Q: What does r2SCAN+rVV10 give for Mg3PoSe2 in Cc, monoclinic?
A: The calculated density is 4.19 g/cc, the energy relative to the most stable decomposition products is 35 meV/atom and the cohesive energy Ec is 3.41 eV atom⁻¹.